Calculated properties

crystal; symmetry; functional; result
SrGeTeO6; P312, trigonal; r²SCAN; "number of 4s electrons per germanium atom in filled states 0.6; Ge 4s-band center vs. VBM (occupied states) -6.92 eV; number of 4p electrons per germanium atom in filled states 0.9; Ge 4p-band center vs. VBM (occupied states) -3.88 eV; number of 5s electrons per tellurium atom in filled states 0.7; Te 5s-band center vs. VBM (occupied states) -8.96 eV"
Hf2Nb3Si4; P21/c; r²SCAN; "number of 5d electrons per hafnium atom in filled states 3.2; centroid of the occupied Hf 5d PDOS (EF = 0) -2.90 eV; number of 4d electrons per niobium atom in filled states 4.5; centroid of the occupied Nb 4d PDOS (EF = 0) -2.92 eV; number of 3p electrons per silicon atom in filled states 2.8; centroid of the occupied Si 3p PDOS (EF = 0) -3.96 eV"
Ag5PS4Br2; Amm2, orthorhombic; r²SCAN; "number of 4d electrons per silver atom in filled states 9.9; Ag 4d-band center vs. VBM (occupied states) -2.85 eV; number of 3p electrons per phosphorus atom in filled states 2.8; number of 3p electrons per sulfur atom in filled states 4.7; S 3p-band center vs. VBM (occupied states) -3.16 eV; number of 4p electrons per bromine atom in filled states 5.6"
C17H15BrOS; P21, monoclinic; r2SCAN+rVV10; "number of 2p electrons per carbon atom in filled states 2.8; C 2p-band center vs. VBM (occupied states) -5.13 eV; number of 1s electrons per hydrogen atom in filled states 0.7; H 1s-band center vs. VBM (occupied states) -5.69 eV; number of 2p electrons per oxygen atom in filled states 4.1; O 2p-band center vs. VBM (occupied states) -5.79 eV"